DFT results

Crystal	Symmetry	Case	Functional	Remark	Result
dissociation of adsorbed Ta(CH₃)₂Cl₂ into Ta(CH₃)₂Cl* and Cl* on Al-terminated Al₃Ta(110)	-	-	rev-vdW-DF2	this method puts whole depositions too far uphill	reaction energy (each species adsorbed separately) 0.26 eV
monoclinic ZrO2	P21/c	Te on O's site, on the O site with 3 Zr neighbours at a mean 2.09 Å, net spin 0 μB at charge +2 and 1 μB at charge +1, in a metastable form at charge +1	DFT-HSE06	it has rearranged away from the named sites; one charge is never the lowest (negative U); such barriers missed their lab check, and real ones can be far lower	Marcus capture barrier (electron capture at charge +2) 0.02 eV
single Rh adatom at an A-type step on Rh(111) with 50% W in the edge row, at every other site	-	-	r²SCAN+rVV10	this method missed its lab check on barriers; the slab's magnetism may be an artefact; the added element's arrangement is assumed	hopping barrier on the upper terrace 0.241 eV; hopping barrier along the step's foot 1.160 eV; barrier for descending the step by a hop, from its upper edge 0.408 eV; Ehrlich-Schwoebel barrier by a hop (descent saddle less terrace saddle) -0.614 eV; barrier for descending the step by exchange, from its upper edge 0.321 eV; Ehrlich-Schwoebel barrier by exchange (descent saddle less terrace saddle) -0.701 eV
c-silicon	-	Au_Si–Hᵢ, charge +1, spin 1/2, about C1 symmetry, nucleus: Si with 4 Si at 2.35 to 2.36 Å, 3.78 Å from the atom with the most spin	DFT-HSE06	-	net spin on the atom (in its Voronoi cell) 0.029 electrons; net s spin on the atom (in its PAW sphere) 0.002 electrons; net p spin on the atom (in its PAW sphere) 0.012 electrons; net d spin on the atom (in its PAW sphere) 0.001 electrons
amorphous Ga-Zn oxide (Ga:Zn = 1:5)	-	O atom (bonded to 4 Zn; 1.99 Å from the defect) at interstitial H (charge -1; as a hydroxyl; nearest metals Zn at 2.3 Å, Zn at 2.4 Å, Ga at 2.5 Å, Zn at 2.5 Å and Zn at 2.6 Å)	DFT-r2SCAN	not checked against measurements; a learned potential made the glass; it may ionize in a larger cell; metals trap two of the electrons, and in HSE06 such forms are almost never as stable as charge +1; includes a lasting rearrangement of the glass; without the cell's charged background, about 0.2 eV higher per unit of positive charge; with the core hole its sign may differ	initial-state O 1s binding-energy shift (relative to its element's mean in the defect-free film) -0.06 eV; initial-state O 1s binding-energy shift (relative to the same atom without the defect) -0.02 eV
a free-standing (011) film of 8 cation layers cut from monoclinic (P21/c) HfO2	-	with 1 × (3 O replaced by 2 N) on each face per 37 Å² cell	r²SCAN+rVV10	not checked against measurements	mean bond length of N bound to 3 cations (at the surface) 2.13 Å; mean Bader charge of N bound to 3 cations (at the surface) -1.72 e; mean bond length of O bound to 3 cations (at the surface) 2.12 Å; mean Bader charge of O bound to 3 cations (at the surface) -1.33 e
Sc-substituted AlN in the layered hexagonal phase, kept flat, with Sc at 16.7% cation-site occupancy	-	epitaxially strained to the (0001) plane of the wurtzite phase at +3% biaxial strain, single Al₄₀Sc₈N₄₈ SQS	r²SCAN+rVV10	-	mean Bader charge of Al 2.52 e; mean Bader charge of Sc 1.87 e; mean Bader charge of N -2.41 e
gaseous Hf(NMe2)(OMe)	-	name: (dimethylamido)(methoxo)hafnium	PBE0-D3(BJ)//ωB97X-D3(BJ)	not checked against measurements; more diffuse functions might bind the anion more	adiabatic electron affinity 0.19 eV; anion vertical detachment energy 0.37 eV
monoclinic gallium(III) oxide	-	Sc_Ga, 4i site, CN = 6 (O), mean d = 2.00 Å	DFT-r2SCAN	-	Bader charge of the Sc atom (defect charge 0) 2.12 e
the reaction Al(iPr-amd)Cl* → AlCl* + iPr-amd* on Al-terminated θ-CuAl2(001)	-	iPr-amd: N,N'-diisopropylacetamidinate	harmonic transition-state theory on optB88-vdW//rev-vdW-DF2	the same calculation in rev-vdW-DF2 missed its lab check on barriers	log10 of the forward rate constant in s⁻¹ (200 °C) 4.0; log10 of the forward rate constant in s⁻¹ (300 °C) 5.7; log10 of the forward rate constant in s⁻¹ (400 °C) 6.9; log10 of the backward rate constant in s⁻¹ (300 °C, per site at unit coverages) 8.0
a-InGaZnO₄ cooled at a rate of 270 × 10¹² K/s	-	O atom (bonded to 3 In and 1 Ga; 3.06 Å from the defect) at an O vacancy holding two H (charge +2; as one H on metal and a hydroxyl; the missing O was bonded to 2 In, 1 Ga and 1 Zn; nearest metals Ga at 1.7 Å, Zn at 2.2 Å, In at 2.3 Å, In at 2.3 Å and In at 3.7 Å)	HSE06 on r²SCAN geometries	such values missed their lab check; a learned potential made the glass	quadrupole coupling C_Q of ¹⁷O 2.34 MHz
electron-impact fragmentation of PO₂I gas into the cation POI⁺ and the atomic anion O⁻	-	-	r²SCAN-D4//ωB97X-D3(BJ)	not checked against measurements	thermochemical threshold energy at 0 K 13.37 eV
isolated Li⁰–Cl⁰ atom pair	-	lowest state identified, spin-unrestricted SCF	scalar-relativistic CCSD(T)	less sure, as one determinant describes the pair poorly; unlike r2SCAN's	net number of unpaired spins (0.1 Å apart) 0.00
gaseous RuBr2(CO)3	-	name: dibromotricarbonylruthenium	ωB97X-D3(BJ)	-	Hirshfeld charge on the Ru atom 0.36 e; Hirshfeld charge on each Br atom -0.26 e; least positive Hirshfeld charge on one carbonyl ligand 0.04 e; most positive Hirshfeld charge on one carbonyl ligand 0.06 e
one Ru adatom on free-standing graphene with an isolated C vacancy at a biaxial tensile strain of 4%	-	-	rev-vdW-DF2 on r²SCAN+rVV10 geometries	the same calculation in r2SCAN+rVV10 missed its lab check	binding energy (at its deepest site, against the free atom, positive if bound) 9.95 eV; energy relative to the free atom (at the transition state for passing through) -7.62 eV; energy relative to an adatom on the pristine sheet (at its deepest site) -7.64 eV; energy relative to an adatom on the pristine sheet (at the transition state for passing through) -5.30 eV
the reaction Al(C2H5)(EtCp)* → Al(EtCp)* + C2H5* on Al/Ni-terminated NiAl(110)	-	-	RPBE//rev-vdW-DF2	this method puts whole depositions too far uphill	reaction energy (each species adsorbed separately) -0.38 eV
the third intermediate in the aqueous cleavage of the Ti-O bond of Ti(OH)2F-OTi(OH)3 (a cluster model of TiO2) by H2O2 (keeping its O-O bond)	-	3 further explicit waters, etchant at 1 mol/L, a path on which the metal first binds the new group; at this point: with the bond whole and a new group other than water on the metal	ωB97M-V/SMD//B3LYP-D4	-	Ti-O Wiberg bond order (bond to the leaving group) 0.82; intrinsic atomic orbital charge on the central Ti 1.50 e; intrinsic atomic orbital charge on the leaving O -0.73 e
complexation reaction [Ga(H₂O)₆]³⁺ + C₂H₆O₇P₂²⁻ = [Ga(C₂H₆O₇P₂)(H₂O)₄]⁺ + 2 H₂O in water	-	ligand, in any protonation state: 1-hydroxyethane-1,1-diphosphonate	PBE0-D3(BJ)/SMD//B3LYP-D4 with 12 explicit outer waters	the same calculation in ωB97M-V/SMD missed its lab check; the method's mean absolute error on like measurements is 2.2 log units	log10 of the binding constant at 25 °C 9.7
bare Au(111)	-	ordered monolayer of the thiol C2H6S (R-SH → RS* + ½ H2, R = ethyl)	BEEF-vdW on rev-vdW-DF2 geometries	this kind of calculation missed its lab check; without the metal adatoms that real thiolates bind; without the herringbone reconstruction	packing density with the lowest energy per molecule (out of 3.92, 4.58 and 5.49) 4.58 molecules/nm²
wurtzite Al₀.₆₇Sc₀.₃₃N alloyed with Zn and Ti at 2.08% and 2.08% of the cation sites, respectively	-	cell and ions relaxed to zero stress, single Al₃₀Sc₁₆TiZnN₄₈ SQS cell	DFT (LDA)	-	longitudinal sound speed along c at open circuit 8.35 km/s
aqueous [YF(H2O)7]²⁺	-	dodecahedral, singlet	ωB97M-V/SMD//B3LYP-D4 with no outer waters	-	HOMO energy -12.078 eV; LUMO energy (may be a diffuse state) 0.326 eV; continuum solvation energy -932.7 kJ/mol; dipole moment (about the center of mass) 7.30 D
isolated Cl⁰–Hg⁰ atom pair	-	lowest state identified, atoms colliding head-on, vs. initial relative kinetic energy	scalar-relativistic MP2	not checked against measurements	distance of closest approach (at 1000 eV) 0.615 Å
α-gallium nitride	-	As_N–V_Ga, μ_tot(q = 0) = 1 μB, μ_tot(q = -1) = 0 μB	DFT-r2SCAN	the same atoms are lower as another defect; it has rearranged away from the named sites; the carrier changes its orbital on the way; one vibration describes it poorly; a real capture probably passes through an excited state; one charge is never the lowest (negative U); such barriers missed their lab check, and real ones can be far lower	classical capture barrier from the configuration-coordinate curves (hole capture at charge -1) 0.71 eV
isolated Ni⁰–Lu⁰ atom pair	-	lowest state identified, spin-unrestricted SCF	scalar-relativistic r²SCAN	-	net number of unpaired spins (1.3 Å apart) 1; net number of unpaired spins (1.4 Å apart) 1; net number of unpaired spins (1.5 Å apart) 1; net number of unpaired spins (1.6 Å apart) 1; net number of unpaired spins (1.8 Å apart) 1; net number of unpaired spins (2 Å apart) 1
densified a-SiO₂	-	reaction Si-O + H2O → Si-OH + H-O of one molecule with one Si-O bond, attack on Si bonded to 4 O, cleaving one typical 1.62 Å bond to O that bridges 2 Si at 137°	r²SCAN+rVV10	this method missed its lab check on reaction energies; the glass is a bond-switching model; other bonds change too; the attacked bond doesn't fully break	reaction energy (from the free gas and the empty glass, negative if favourable) 0.89 eV
dissociative attachment process e + CFBr₂I → Br + CFBrI⁻ in the gas phase	-	-	ωB97M-V//ωB97X-D3(BJ)	not checked against measurements	thermochemical threshold energy at 0 K 0.04 eV
*NH₂NH → *NHNH + *H over Cu(111)	-	-	rev-vdW-DF2	-	N-H distance in the transition state (breaking bond) 1.48 Å; magnitude of the transition state's imaginary frequency (rigid slab) 1106 cm-1; net Bader charge on the adsorbate in the transition state -0.46 e; zero-point correction to the forward barrier -0.25 eV
gaseous ReO3H	-	name: hydridotrioxorhenium	binary-encounter-Bethe (BEB) theory on Hartree-Fock orbitals with an ωB97M-V threshold	not checked against measurements; Hartree-Fock's electronic state may differ from DFT's	total electron-impact ionization cross section at 15 eV 0.198 Å²; total electron-impact ionization cross section at 20 eV 1.43 Å²; total electron-impact ionization cross section at 30 eV 3.96 Å²; total electron-impact ionization cross section at 50 eV 6.43 Å²; total electron-impact ionization cross section at 70 eV 7.32 Å²; total electron-impact ionization cross section at 100 eV 7.63 Å²
the reactant complex of the gas-phase reaction Si(CH3)3(N(CH3)2) + Si(OH)(CH3)(OSiH3)2 → Si(CH3)(OSiH3)2(OSi(CH3)3) + HN(CH3)2	-	singlet; second reactant: a molecular model of a silanol beside a methyl; surface modeled: a low-k organosilicate	ωB97X-D3(BJ)	-	H-N distance (bond that the reaction forms) 1.77 Å; H-N Mayer bond order (bond that the reaction forms) 0.11
interstitial H in amorphous In-Ga-Zn-O with an In:Ga:Zn atomic ratio of 5:1:6	-	simulation cell of 162 atoms, sample ID 1	HSE06 + transition-state theory with r²SCAN prefactors	a learned potential made the glass; the activation energy is too high, to judge by measurements	log10 of the defect's diffusivity in cm²/s (charge +1, at 100 °C) -16.0; log10 of the defect's diffusivity in cm²/s (charge +1, at 200 °C) -12.9; log10 of the defect's diffusivity in cm²/s (charge +1, at 300 °C) -10.9; log10 of the defect's diffusivity in cm²/s (charge +1, at 400 °C) -9.4
Si₀.₅Ge₀.₅(100)-(2×1), with one H on each dimer atom	-	etch step (*Ge)2(*SiH)GeH + H2O(g) → (*Ge)(*SiH)GeH(OH) + *GeH (H2O breaking the Ge-Ge back bond), 1.22 nm² slab cell	transition-state theory on rev-vdW-DF2//r²SCAN+rVV10	r2SCAN+rVV10 missed its lab check on barriers; one random arrangement of the alloy	log10 of the rate of crossing the barrier in s⁻¹ (from the gas at 1 Torr, per free site, 25 °C) -19.6; log10 of the rate of crossing the barrier in s⁻¹ (from the gas at 1 Torr, per free site, 250 °C) -10.2; log10 of the rate of crossing the barrier in s⁻¹ (from the gas at 1 Torr, per free site, 600 °C) -5.0; log10 of the rate constant of crossing the barrier in s⁻¹ (from the adsorbed state, 25 °C) -13.3; log10 of the rate constant of crossing the barrier in s⁻¹ (from the adsorbed state, 250 °C) -2.9
clean Ge(001)-2x1 with its in-plane lattice constant changed by −1.5%	-	reaction SiHCl3(g) → SiHCl2* + Cl* (dissociative adsorption; the two halves go to the two atoms of one dimer) at whichever two nearby dimer atoms give the lowest path (bare Ge and bare Ge), in-plane supercell area 2.48 nm²	r²SCAN+rVV10	this method missed its lab check on barriers	activation barrier (from the adsorbed state) 0.37 eV; transition-state energy (relative to the separated reactants) -0.03 eV; reverse barrier 1.59 eV; overall barrier (largest rise from any state to a later one) 0.37 eV